compound & symmetry & functional & remark & formation enthalpy [eV atom⁻¹] \\
\hline
Ti4C2O & C2/m & BEEF-vdW & doubtful: it includes the strain energy of another functional's geometry & -1.3 \\
monoclinic Hf$_{2}$S$_{8}$SnTi & C2/m & r²SCAN & doubtful: it includes the strain energy of another functional's geometry & -1.4 \\